w-Al₀.₆₇Sc₀.₃₃N(0001) capacitor (Mo(110) electrodes, shorted, V = 0), 8 cation planes thick, ordered alloy with zigzag chains of the rarer cation, bcc Mo strained to fit the film, single domain, with 1/3 F added for each outermost cation at its top interface, polarized away from the top interface by r2SCAN+rVV10 (remark: not checked against measurements; an interface reacted) -> out-of-plane electric field in the film (negative when opposite to the polarization) 1.7 MV/cm
formation of WO₂(SiHCl₂)Cl from WO₂Cl₂ and SiHCl via gas-phase insertion by ωB97X-D3(BJ) -> reaction entropy ΔS_r (298 K, 1 bar) -161.9 J/(mol K), ΔZPE of reaction 9.9 kJ mol⁻¹
Tc–Pb pair (neutral atoms, isolated), head-on approach along the lowest potential curve found, at the stated c.m. energy by scalar-relativistic CCSD(T) (remark: not checked against measurements; lacks spin-orbit coupling, which matters here; less sure, as one determinant describes the pair poorly) -> distance of closest approach at 1 eV 2.081 Å, distance of closest approach at 3 eV 1.984 Å, distance of closest approach at 30 eV 1.557 Å
(CH₃)₂NNH₂ adsorbed on the Ru(0001) surface with 2.5 preadsorbed acetylacetonate ligands per nm², 1.59 nm² cell, acac: acetylacetonate by rev-vdW-DF2 (remark: this method missed its lab check on clean surfaces) -> adsorption energy ΔE_ads (exothermic negative) -1.03 eV
amorphous In-Ga-Zn-O (In:Ga:Zn = 1:4:1), O atom (bonded to 1 In and 2 Ga; 3.91 Å from the defect) at an O vacancy (charge +2; the missing O was bonded to 2 Ga and 1 Zn; nearest metals Ga at 2.1 Å, Ga at 2.4 Å, Ga at 2.8 Å, Ga at 3.0 Å and Zn at 3.2 Å) by r2SCAN (remark: not checked against measurements; a learned potential made the glass; without the cell's charged background, about 0.2 eV higher per unit of positive charge; with the core hole its sign may differ) -> ΔE_B(O 1s, initial state) with respect to the pristine-film O average -0.27 eV, initial-state ΔBE(O 1s) vs. the same atom without the defect 0.43 eV
bare α-Al2O3(1-102), N atom (bonded to 2 C, and to Al of the surface) of intact adsorbed pyridine, coverage 0.82 per nm² by PBEsol ΔSCF on r2SCAN+rVV10 geometries (remark: not checked against measurements) -> N 1s XPS binding-energy shift relative to N bonded to 2 C in gas-phase py 0.94 eV
gaseous TeH, name: tellurium monohydride by binary-encounter-Bethe (BEB) theory on Hartree-Fock orbitals with an ωB97M-V threshold (remark: this method missed its lab check) -> maximum total electron ionization cross section σ_max 5.90 Å²
monoclinic zirconium oxide in P2₁/c, no. 14, Nb_Zr-Si_Zr associate, charge -1, spin 1, about C1 symmetry, nucleus: Nb with 7 O at 2.15 to 2.30 Å, part of the defect and with the most spin by PBEsol on HSE06 geometries (remark: transition-metal guests' couplings missed their lab check; much of the isotropic part may be the PAW potential's error; the PAW potential put a test molecule's isotropic part far off; the orbital term is left out, and may be large) -> ⁹³Nb isotropic hyperfine coupling constant -143 MHz
otherwise clean Si0.75Ge0.25(001)-2×1, band of the Si-Cl stretch of Cl bonded to Si (one mode per cell) at the reacting site before the step Cl* + H* → HCl(g) (at the two atoms of one dimer (Si-Cl and Si-H)), cell area 2.4 nm² by r2SCAN+rVV10 -> avg. bond length (stretching bonds) 2.077 Å, bond-parallel Cartesian force constant k_∥ between the two bonded atoms 13.5 eV/Å²
V_Ge near the SiO₂/Si₀.₇₅Ge₀.₂₅(110) interface with Si₀.₇₅Ge₀.₂₅ coherently strained to Si, in Si₀.₇₅Ge₀.₂₅, 2.8 Å from interface 1, bonded to 4 Si atoms by HSE06 (remark: one site in one model; one charge is only metastable; the defect moves or rebonds away from this site; includes a wider rearrangement of the stack; not converged with the cell's size; this method missed its lab check; includes rebonding) -> mass-weighted displacement ΔQ between charge states +2 and 0 24.3 amu^½ Å
c-indium sesquioxide, N_O-Zr_In associate, most favourable atomic arrangement for each defect charge by r2SCAN (remark: not checked against measurements) -> defect relaxation volume for q = 0 1.1 Å³, min. slope of formation energy vs. (001) biaxial tensile strain across orientational variants of the defect, charge 0 -24 meV/%, biaxial strain coefficient of the defect formation energy ((001) plane, tensile positive), highest value over all orientations, charge state 0 -3 meV/%, strain sensitivity of the defect formation energy under [110] uniaxial tensile stress, signed minimum over orientations (q = 0) -16 meV/%, highest slope of formation energy vs. tensile strain among defect orientations, uniaxial stress along [110], charge 0 0 meV/%
gas-phase reaction LaCp2Et → LaCp2 + Et by a collision-limit estimate on PBE0-D3(BJ) (remark: not checked against measurements) -> common logarithm of an upper bound on the high-pressure-limit rate constant in s⁻¹ at 200 °C -7.6, common logarithm of an upper bound on the high-pressure-limit rate constant in s⁻¹ at 300 °C -3.0, common logarithm of an upper bound on the high-pressure-limit rate constant in s⁻¹ at 400 °C 0.3
noncrystalline SiO₂ surface with 4.1 OH per 100 Å², etch step (*O)SiF3 + Cl2(g) → *OCl + SiClF3(g) (Cl2 breaking the last Si-O back bond; once the site has reacted with 1 HF), reacting Si initially has nearest neighbors F at 1.56, 1.57 and 1.58 Å and O at 1.59 Å and loses its bond to the one at 1.59 Å, 1.45 nm² cell by r2SCAN+rVV10 (remark: one patch of a glass that a learned potential made; one site of one small amorphous model; the surface is metastable, as it has a lower form) -> O–Cl distance of the newly created bond at the product geometry 1.70 Å
the reaction CH3CCHC* → CH2CCHC* + H* on Al/Ru-terminated RuAl(110) by r2SCAN+rVV10//rev-vdW-DF2 (remark: the same calculation in rev-vdW-DF2 missed its lab check; the slab's lower magnetic state isn't used) -> activation energy from the adsorbed reactant 0.30 eV
isolated tungsten adatom on the (111) surface of rhodium subjected to 3% tensile biaxial strain by transition-state theory on RPBE with PBEsol's prefactor (remark: not checked against measurements) -> surface-diffusion hop rate per path, lowest-barrier direction, 25 °C 140000 s⁻¹, surface-diffusion hop rate per path, lowest-barrier direction, 100 °C 4e+06 s⁻¹, surface-diffusion hop rate per path, lowest-barrier direction, 250 °C 1.9e+08 s⁻¹, surface-diffusion hop rate per path, lowest-barrier direction, 400 °C 1.6e+09 s⁻¹
H-terminated Ge(110) except at the reaction site, reaction GeH3* + H* → GeH2* + H2(g) (elimination from an adsorbed fragment; the group's H leaves with the other site's H) at two bonded surface atoms (Ge-GeH3 and Ge-H), 1.36 nm² surface cell by r2SCAN+rVV10 -> transition-state interatomic distance of the H–H bond made in the reaction 0.81 Å, TS bond length of the shorter of the two Ge–H bonds that are cleaved 2.15 Å, transition-state interatomic distance of the Ge–H bond broken in the reaction, larger of two values 2.26 Å, lower bound on ν‡ (imaginary mode, absolute value) 177 cm⁻¹
the reaction Si2H6* → 2 SiH3* on Ni/Si-terminated NiSi(111) precovered with 2.6 PF3 per nm², 1.16 nm² cell by r2SCAN+rVV10//rev-vdW-DF2 (remark: the same calculation in rev-vdW-DF2 missed its lab check on clean surfaces' barriers; the surface itself rearranges; the layer rearranges into a higher form than its reference, and a lower one may exist; any barrier to entering the layer is left out) -> saddle-point energy with respect to the gaseous reactant 0.21 eV
silicon (001)-2x1 passivated with hydrogen except at the sites involved, reaction Ga(CH3)2* + H* → GaCH3* + CH4(g) (elimination from an adsorbed fragment; the group's CH3 leaves with the other site's H) at neighbouring atoms of two dimers in one row (Ge-Ga(CH3)2 and Ge-H), 2.36 nm² supercell by rev-vdW-DF2//r2SCAN+rVV10 (remark: not checked against measurements) -> E_a 1.51 eV, ΔE‡_rev (adsorbed products → TS) 1.60 eV
amorphous InZnO_x (In/Zn = 1/1), O atom (bonded to 2 In and 2 Zn; 2.88 Å from the defect) at an O vacancy (charge +2; the missing O was bonded to 2 In and 2 Zn; nearest metals In at 2.2 Å, Zn at 2.3 Å, Zn at 2.5 Å, In at 2.7 Å and Zn at 2.9 Å) by r2SCAN (remark: not checked against measurements; a learned potential made the glass; includes a lasting rearrangement of the glass; without the cell's charged background, about 0.2 eV higher per unit of positive charge; with the core hole its sign may differ) -> ΔE_B(O 1s, initial state) with respect to the pristine-film O average 0.20 eV, initial-state ΔBE(O 1s) vs. the same atom without the defect 0.08 eV
rhombohedral LaAlO3 in R-3c, Sc on Al's site, in its lowest form at each charge by r2SCAN (remark: rough, as the host's stress is far from linear; not checked against measurements) -> lowest eigenvalue of the elastic dipole tensor in charge state 0 (positive for lattice expansion) 14.3 eV, middle principal value of the elastic dipole tensor P_ij at q = 0 (positive = expands the crystal) 16.4 eV, largest principal value of the elastic dipole tensor in charge state 0 (positive for lattice expansion) 16.4 eV
a single Ag adatom on Mo(211) by transition-state theory on r2SCAN+rVV10 (remark: this method missed its lab check on barriers; the slab's magnetism may be an artefact) -> surface-diffusion hop rate per path, lowest-barrier direction, 25 °C 2.3e+08 s⁻¹, surface-diffusion hop rate per path, lowest-barrier direction, 100 °C 1.3e+09 s⁻¹, surface-diffusion hop rate per path, lowest-barrier direction, 250 °C 8.9e+09 s⁻¹, surface-diffusion hop rate per path, lowest-barrier direction, 400 °C 2.6e+10 s⁻¹
reaction Ir(CH2CHCHCH2)(Cp)* → Ir(CH2CHCCH2)(Cp)* + H* on Ir(211) by harmonic transition-state theory on RPBE//rev-vdW-DF2 (remark: the barrier may be too low, as DFT didn't follow the whole path; DFT didn't follow the whole path) -> log10(k_rev/s⁻¹) at 300 °C, per site at unit coverages -0.7
N,Cl-codoped polar orthorhombic ZrO₂ (Pca2_1) with N on 1.56% and Cl on 1.56% of the anion sites, Zr₃₂O₆₂NCl cell at zero stress, coherent polarization reversal via the tetragonal structure by LDA (remark: not checked against measurements) -> ferroelectric switching energy barrier 43.4 meV per formula unit, energy difference between the reversed and initial states at fixed dopant positions 3.5 meV per formula unit, P_s = ΔP/2 along the c axis 55.2 μC cm⁻²
β-Ga₂O₃(-201) capped with amorphous SiO₂, Si atom (bonded to 4 O at 1.61 to 1.73 Å; 2.9 Å from the defect's centre; 0.3 Å into the amorphous SiO2 from the interface) at an O vacancy (charge +2; 1.3 Å into the amorphous SiO2 from the interface) in a stack by HSE06 ΔSCF (remark: atoms' shifts narrowly missed their lab check; one small model of the interface; includes a wider rearrangement of the stack; atoms move off their sites; the frozen core made Si's shifts 12% too large in test molecules) -> Si 2p BE shift vs. the same atom without the defect 0.78 eV
β-Si₃N₄(0001) surface with 6.0 NH₂/nm² and 6.0 NH/nm², reaction Ga-N-H* + TaCl5 → Ga-N-TaCl4* + HCl (next cycle's ligand exchange; following N-H* + GaMe3 → N-GaMe2* + CH4 and then N-GaMe2* + NH3 → N-GaMe(NH2)* + CH4 and then N-GaMe(NH2)* + NH3 → N-Ga(NH2)2* + CH4; the grafted Ga is bonded to one N and one NH2 of the surface), 1.50 nm² supercell by transition-state theory on r2SCAN+rVV10 (remark: this method missed its lab check on barriers; the products lie above the transition state) -> log10 of the rate constant of crossing the barrier from an intermediate in s⁻¹, 100 °C 5.7, log10 of the rate constant of crossing the barrier from an intermediate in s⁻¹, 200 °C 7.5, log10 of the rate constant of crossing the barrier from an intermediate in s⁻¹, 300 °C 8.7, log10 of the rate constant of crossing the barrier from an intermediate in s⁻¹, 400 °C 9.6
[Ru(C₂H₃N₃)₂(OH)(H₂O)₃]2+ in water, octahedral, doublet, ligand bound by 2 ring N, protonated at ring N ×2; ligand, in any protonation state: 1,2,4-triazole by ωB97M-V/SMD//B3LYP-D4 with no outer waters -> q_IAO(Ru) 1.25 e, mean intrinsic atomic orbital charge per 1,2,4-triazole ligand 0.36 e, IAO group charge averaged over the water ligands 0.16 e, IAO charge on the hydroxide ligand -0.46 e, IAO charge on the most positive H 0.446 e, integrated spin density on Ru 0.84
w-aluminium nitride, point defect As_Al, μ_tot(q = +2) = 0 μB, μ_tot(q = +1) = 1 μB by HISS (remark: one charge is never the lowest (negative U); such values missed their lab check) -> FWHM at 0 K of the luminescence from electron capture by a centre of charge +2 0.58 eV, PL band width W(0 K) for hole capture by the +1 state 0.80 eV
CH₃CNCH₃* → CH₃NCCH₂* + H* on Al/Cu-terminated η2-CuAl(001) (axes b < c < a) by RPBE//rev-vdW-DF2 (remark: not checked against measurements) -> reaction energy for separately adsorbed reactants and products 0.32 eV
aqueous conversion of [La(C2H3O2)2(H2O)5]⁺ (capped square antiprismatic, singlet, ligand bound by 4 carboxyl O) to [La(C2H3O2)2(H2O)7]⁺ (tricapped trigonal prismatic, singlet, ligand bound by 2 carboxyl O), balanced by liquid water; ligand, in any protonation state: acetate by ωB97M-V/SMD//B3LYP-D4 with 12 explicit outer waters and a learned potential's vibrations (remark: not checked against measurements; unsure by about 10 kJ/mol) -> standard-state Gibbs free energy change (25 °C) 18.0 kJ mol⁻¹
magnesium monoxide (MgO) in Fm-3m, no. 225, Li_Mg-Na_Mg associate, charge 0, spin 1, about C2v symmetry, nucleus: O with 5 Mg at 2.07 to 2.13 Å and 1 Li at 2.11 Å, 3.02 Å from the atom with the most spin, mean of 2 alike by HSE06 (remark: HSE06, which gave the structure, may spread the hole too far) -> ¹⁷O isotropic hyperfine coupling constant -4.91 MHz, electron–nuclear dipolar coupling constant T for ¹⁷O (A∥ = A_iso + 2T) -5.80 MHz, ¹⁷O quadrupole coupling constant -1.39 MHz, EFG asymmetry parameter η 0.27, ∫(ρ↑ − ρ↓) dV over the atom's Voronoi cell 0.083 electrons, local s-channel spin population (PAW-sphere projection) 0.002 electrons
amorphous InGaZnO₄ surface carrying 6.9 × 10¹⁴ OH/cm², band of the Si-H stretch of SiH2 bonded to two O (2 modes per cell) at the reacting site after the step O-SiH2(NHtBu)* + H2O → O-SiH2(OH)* + tBuNH2 (earlier: SiH2(NHtBu)2 binds at O-H and loses NHtBu as tBuNH2), cell area 1.2 nm² by PBEsol (remark: not checked against measurements; one small patch, and a learned potential made the glass; the product may have lower forms; rough, from few k-points) -> IR band intensity per simulation cell (sum over both field directions parallel to the surface) 220 km/mol
reaction CoCp(CO)2* → Co(CO)2* + (Cp)* on Si-terminated CoSi2(111) precovered with 3.4 (Cp) per nm², surface cell area 1.49 nm² by optB88-vdW//rev-vdW-DF2 (remark: the same calculation in rev-vdW-DF2 missed its lab check on clean surfaces' barriers; the barrier may be far too high, as the path may not begin at the reactant's lowest pose; the layer rearranges into a higher form than its reference, and a lower one may exist; the search may have missed a lower arrangement of the layer; DFT didn't follow the whole path) -> activation energy from the adsorbed reactant 1.79 eV, saddle-point energy with respect to the gaseous reactant 0.95 eV